Calculations on MgMnTeO$_{6}$ in P312 (2 GPa) with DFT-HSE06 (remark: not the ground state) yield a calculated band gap of 3.7 eV.